Calculated properties

WSTe, 2D sheet by r2SCAN+D3(BJ) → E_f -0.36 eV/atom
ordered Hf0.75Ti0.25 (space group P4/mmm) by RPBE (remark: doubtful: it includes the strain energy of another functional's geometry) → E_f 0.10 eV/atom
Ag2YInTe4 (space group P2221), 2 + 2 superlattice by LDA → E_f -0.43 eV/atom
orthorhombic PdGe by PBE (remark: doubtful: it includes the strain energy of another functional's geometry) → E_f -0.43 eV/atom
TiGaAl2Sb4 (space group P-4m2) by PET-OMat-S (machine-learned potential) → E_f -0.02 eV/atom
Na6BiP (space group P-3m1), 2 + 2 superlattice by PET-OMat-S (machine-learned potential) → E_f -0.34 eV/atom
Hf3Zr3AlSn (space group R3), 1 + 1 superlattice by r²SCAN → E_f -0.26 eV/atom
RbKNb2O6 (space group Pma2), 2 + 2 superlattice by PBEsol (remark: doubtful: it includes the strain energy of another functional's geometry) → E_f -2.64 eV/atom